{"formula": "amorphous Ga-Zn mixed oxide with a molar Ga-to-Zn ratio of 2:1", "case": "O atom (neighbours Ga at 1.80 Å (which has 4 O), Ga at 1.85 Å (4 O), Zn at 1.97 Å (4 O); 2.37 Å from the defect) at an O vacancy (charge +1; the missing O was bonded to 2 Ga and 1 Zn; nearest metals Ga at 1.7 Å, Zn at 2.3 Å, Ga at 3.1 Å, Ga at 3.3 Å and Ga at 3.4 Å)", "xc": "HSE06 on r2SCAN geometries", "remark": "a learned potential made the glass; it may ionize in a larger cell; this form is never the stable one in HSE06", "site-projected s spin magnetisation (PAW sphere) [electrons]": 0.011, "p-projected spin density integrated over the atomic PAW sphere [electrons]": 0.054}
{"formula": "amorphous phase of InGaZnO4 (270 K/ps quench)", "case": "In atom (neighbours O at 2.10, 2.12, 2.15, 2.17 and 2.25 Å; H at 2.30 Å; nearest metal Zn at 3.07 Å; 2.28 Å from the defect) at an O vacancy holding one H (charge 0; as H on metal; the missing O was bonded to 2 In, 1 Ga and 1 Zn; nearest metals Ga at 1.8 Å, Zn at 2.0 Å, In at 2.3 Å, In at 3.6 Å and In at 3.7 Å)", "xc": "r²SCAN", "remark": "a learned potential made the glass; this form is never the stable one in HSE06", "site-projected s spin magnetisation (PAW sphere) [electrons]": 0.003, "p-projected spin density integrated over the atomic PAW sphere [electrons]": 0.001, "atomic d spin population ρ_d within the PAW radius [electrons]": 0.000}
{"formula": "amorphous In-Ga-Zn oxide (In:Ga:Zn = 2:3:1)", "case": "H atom (neighbours Ga at 1.61 Å (which has 3 O), In at 2.08 Å (5 O); nearest O at 2.65 and 2.67 Å) at an O vacancy with one H 3.3 Å away (charge 0; as H on metal; the missing O was bonded to 2 In, 1 Ga and 1 Zn; the metals nearest to the vacant site are In at 1.9 Å, In at 2.0 Å, In at 2.6 Å, In at 2.8 Å and Ga at 3.4 Å)", "xc": "HSE06 on r2SCAN geometries", "remark": "a learned potential made the glass; this form is never the stable one in HSE06", "site-projected s spin magnetisation (PAW sphere) [electrons]": 0.002}
{"formula": "a-In–Ga–Zn–O with cation ratio In:Ga:Zn = 1:3:6", "case": "O atom (neighbours Ga at 1.88 Å (which has 4 O), Ga at 1.90 Å (3 O), Ga at 1.94 Å (4 O); 3.78 Å from the defect) at an O vacancy holding one H (charge 0; as H on metal; the missing O was bonded to 1 Ga and 3 Zn; nearest metals Zn at 1.8 Å, Zn at 2.0 Å, Ga at 2.2 Å, Zn at 2.5 Å and Zn at 3.2 Å)", "xc": "LAK on r2SCAN geometries", "remark": "a learned potential made the glass; this form is never the stable one in HSE06", "site-projected s spin magnetisation (PAW sphere) [electrons]": 0.016, "p-projected spin density integrated over the atomic PAW sphere [electrons]": 0.080}